the vanadium molybdenum oxide VMoO2 (Pc) was studied in r2SCAN+U (remark: may be too low, without LO-TO splitting), where its highest phonon frequency ω_max equals 666 cm⁻¹.
Within r2SCAN+rVV10, the mercury cadmium telluride Hg2CdTe3 (Cc) (remark: may be too low, without LO-TO splitting) is found to have a highest phonon frequency ω_max of 153 cm⁻¹.
gamma-palladium(II) chloride was studied in r2SCAN+rVV10, where its highest phonon frequency ω_max equals 347 cm⁻¹, its maximum longitudinal phonon frequency at the Gamma point equals 346 cm⁻¹, its centroid of the phonon DOS equals 196 cm⁻¹, its Debye temperature ΘD based on the mean phonon frequency ⟨ω⟩ equals 376 K, its maximum phonon gap width Δω_max equals 33 cm⁻¹ and its phonon zero-point energy EZP equals 36.5 meV per atom.
Within DFT-r2SCAN, NbNaSeS (P6_3mc) is found to have a highest phonon frequency ω_max of 390 cm⁻¹, a centroid of the phonon DOS of 213 cm⁻¹, a Debye temperature ΘD based on the mean phonon frequency ⟨ω⟩ of 408 K, a maximum phonon gap width Δω_max of 12 cm⁻¹, a phonon zero-point energy EZP of 39.5 meV per atom and a specific heat capacity at constant volume cV (T = 298 K) of 0.399 J/g·K.
Within DFT-r2SCAN, Ga2(SeO3)3 (P63/m) is found to have a highest phonon frequency ω_max of 840 cm⁻¹, a centroid of the phonon DOS of 384 cm⁻¹, a Debye temperature ΘD based on the mean phonon frequency ⟨ω⟩ of 736 K, a maximum phonon gap width Δω_max of 40 cm⁻¹, a phonon zero-point energy EZP of 71.4 meV per atom and a specific heat capacity at constant volume cV (T = 298 K) of 0.494 J/g·K.
the strontium niobium oxide Sr5Nb4O15 (P-3c1) was studied in DFT-r2SCAN, where its highest phonon frequency ω_max equals 851 cm⁻¹, its maximum longitudinal phonon frequency at the Gamma point equals 851 cm⁻¹, its centroid of the phonon DOS equals 323 cm⁻¹, its Debye temperature ΘD based on the mean phonon frequency ⟨ω⟩ equals 620 K, its maximum phonon gap width Δω_max equals 13 cm⁻¹ and its phonon zero-point energy EZP equals 60.1 meV per atom.
Na3NpO4 (Fmmm) was studied in DFT-r2SCAN, where its highest phonon frequency ω_max equals 721 cm⁻¹, its maximum longitudinal phonon frequency at the Gamma point equals 721 cm⁻¹, its centroid of the phonon DOS equals 278 cm⁻¹, its Debye temperature ΘD based on the mean phonon frequency ⟨ω⟩ equals 533 K, its maximum phonon gap width Δω_max equals 26 cm⁻¹ and its phonon zero-point energy EZP equals 51.7 meV per atom.
Within DFT-r2SCAN, Na2BeGeO4 (P21/c) is found to have a highest phonon frequency ω_max of 987 cm⁻¹, a maximum longitudinal phonon frequency at the Gamma point of 987 cm⁻¹, a centroid of the phonon DOS of 406 cm⁻¹, a Debye temperature ΘD based on the mean phonon frequency ⟨ω⟩ of 779 K, a maximum phonon gap width Δω_max of 90 cm⁻¹ and a phonon zero-point energy EZP of 75.5 meV per atom.